First-principles data

## added copper atom in amorphous SiO$_2$ of normal density made by bond switching, averaged over cells with only the lowest-energy site of each counted
r2SCAN results
remark: not checked against measurements; the glass is a bond-switching model
transition level above valence band (+2/+1): 0.48 eV
transition level above valence band (+1/-1): 4.30 eV

## monoclinic hafnium oxide in P2$_1$/c, no. 14, Nb$_{\mathrm{Hf}}$-V$_{\mathrm{O}}$ pair, O site in a shell of 3 Hf, mean radius 2.08 Å, charge states -2 and -3 with net moments of 1 μB and 2 μB respectively, the -2 state being metastable
HSE06 results
remark: the spin is unsure
transition level above valence band (-2/-3): 5.29 eV
transition level below conduction band (-2/-3): 0.43 eV